Simulation summary

At the LAK on r2SCAN geometries level, a Zn atom (bonded to 4 O; 3.42 Å from the defect) at interstitial H (charge -1; as a hydroxyl; nearest metals Ga at 2.5 Å, Ga at 2.6 Å, Zn at 2.6 Å, Ga at 2.8 Å and Zn at 2.9 Å) in a-InGaZnO4 obtained at a quenching rate of 270 K ps⁻¹ (remark: such values missed their lab check; a learned potential made the glass; it may ionize in a larger cell; metals trap two of the electrons, and in HSE06 such forms are almost never as stable as charge +1; the sign means little, as η is near 1) shows a ⁶⁷Zn quadrupolar coupling constant C_Q of 20.4 MHz.